According to rev-vdW-DF2//r2SCAN+rVV10, the etch step (*O)Si(OH)3 + H2O(g) + H2O(g) → *OH + H2O(g) + Si(OH)4(g) (H2O breaking the last Si-O back bond, with a second H2O as the proton's relay; once the site has reacted with 1 H2O) on α-quartz SiO2(0001) with 9.7 geminal silanols per nm² (1.44 nm² cell) (remark: not checked against measurements) has a simultaneous adsorption energy of both reactant molecules (below zero when bound) of -1.28 eV.

According to rev-vdW-DF2//r2SCAN+rVV10, the reaction N-Ta(NMe2)4* + NH3 + NH3 → N-Ta(NH2)(NMe2)3* + HNMe2 + NH3 (co-reactant's ligand exchange; following N-H* + Ta(NMe2)5 → N-Ta(NMe2)4* + HNMe2; the grafted Ta is bonded to one NH of the surface) on β-Si3N4(0001) with NH2 at 6.0 × 10¹⁴ cm⁻² and NH at 6.0 × 10¹⁴ cm⁻² (simulation box cross-sectional area: 1.50 nm2) (remark: not checked against measurements) has an Eco-ads (both molecules, before reaction), negative if bound of -0.42 eV, a reaction energy from separated reactants to separated products of -0.01 eV, a ΔE from infinitely separated reactants to infinitely separated products for the best of the sites tested of -0.15 eV, a reaction energy ΔEr before product desorption, referenced to the separated reactants of -0.58 eV and an E_des, both gas-phase products of 0.57 eV.